## O_i in a-In-Ga-Zn-O (In:Ga:Zn = 1:1:2)
HSE06 results
remark: a learned potential made the glass; not checked against measurements; it may sooner change its charge at most sites; a lower hop is often missed
standard deviation over sites of the lowest single-hop barrier (charge 0, the O-O bond passes to another pair of O): 0.21 eV

## V_O in amorphous In-Ti-O (In:Ti = 5:1 at. ratio)
DD-PBE0 results
remark: a learned potential made the glass; not checked against measurements
σ_sites of the minimum single-hop vacancy hopping barrier, q = +2: 0.34 eV

## fluorine interstitial defect in a-In-Ga-O, In/Ga = 3/1
HSE06 results
remark: a learned potential made the glass; not checked against measurements; a lower hop is often missed; one hop doesn't show how mobile it is
σ over sites of the minimum single-hop migration barrier, F at q = -1: 0.43 eV

## an O vacancy in amorphous Ga-Sn-Zn oxide (Ga:Sn:Zn = 1:2:4)
HSE06 (relaxed in HSE06) results
remark: a learned potential made the glass; not checked against measurements
σ_sites of the minimum single-hop vacancy hopping barrier, q = +2: 0.36 eV

## hydrogen interstitial defect in a-In-Sn-O, In/Sn = 9/1
DD-PBE0 results
remark: a learned potential made the glass; not checked against measurements; in r2SCAN it would probably ionise first at some sites; a larger cell would probably lower r2SCAN's barrier at some sites
site-to-site standard deviation of the lowest H hopping barrier, metal-to-metal hops, q = -1: 0.26 eV

## chlorine interstitial defect in a-Ga-Zn-O, Ga/Zn = 5/1
HSE06 results
remark: a learned potential made the glass; not checked against measurements; a lower hop is often missed; one hop doesn't show how mobile it is
σ over sites of the minimum single-hop migration barrier, Cl at q = -1: 0.51 eV

## Cl occupying the oxygen site in amorphous 1:1:4 In-Ga-Zn oxide
HSE06 results
remark: a learned potential made the glass; not checked against measurements; a lower hop is often missed; one hop doesn't show how mobile it is
σ over sites of the minimum single-hop migration barrier, Cl at q = +1: 0.47 eV